crystal & symmetry & case & theory & remark & ω$_{max}$(Γ) [1/cm] \\
\hline
Y$_{3}$Ru$_{2}$In & P4/mmm, no. 123 & +1% isotropic strain within the (110) plane & DFT (r2SCAN) & without LO-TO splitting & 212 \\